Computed values

| Crystal | Space group | Case | Method | Result |
|---|---|---|---|---|
| monoclinic FeTi2O2(PO4)2 | P2_1/c | 300 K | r2SCAN+U | lattice thermal conductivity 3.7 W m-1 K-1; isotopically pure lattice thermal conductivity 3.7 W m-1 K-1; lattice thermal conductivity at a crystallite size of 100 nm 3.0 W m-1 K-1; lattice thermal diffusivity 1.6 mm²/s; volumetric specific heat at constant volume 2.37 MJ/(m³ K); heat-capacity-weighted anharmonic phonon linewidth as a percentage of frequency 2.2 |
| defect chalcopyrite HgAl2Te4 | - | - | r2SCAN+rVV10 | average on-site force constant of Hg 64 N/m; average on-site force constant of Al 134 N/m; average on-site force constant of Te 109 N/m |
| tetragonal Sn2GeSi | I-42d | - | r2SCAN meta-GGA | per-axis rms displacement of Sn atoms from equilibrium at 298 K 0.097 angstrom; per-axis rms displacement of Ge atoms from equilibrium at 298 K 0.098 angstrom; per-axis rms displacement of Si atoms from equilibrium at 298 K 0.097 angstrom |
| rhombohedral AuGaO2 | R-3m | conduction electrons | HSE06 with spin–orbit coupling | S (600 K, doping 1e+18 cm⁻³) -479 uV/K; S (600 K, doping 1e+19 cm⁻³) -284 uV/K; S (600 K, doping 1e+20 cm⁻³) -115 uV/K |